DFT results

1. Ga₂CaS₂Te₂ [C2, monoclinic]: HSE06 volume 29 Å³ per atom
2. BeZn2S3 [Imm2]: PBEsol hole mass (harmonic mean over directions) 0.454 m_e, shear modulus (Hill average) 42.67 GPa, Young's modulus (Hill average) 109.5 GPa, Poisson's ratio (Hill average) 0.283, longitudinal speed of sound in a polycrystal 6.135 km/s
3. Cs₂SeF₂Cl₄ [I4/mmm, tetragonal]: SG4 electron effective mass 0.94 electron masses
4. Pb₂Zn₂CaBa [P-3m1, trigonal]: LDA density of states within about 0.2 eV of the Fermi level 0.212 states/eV per atom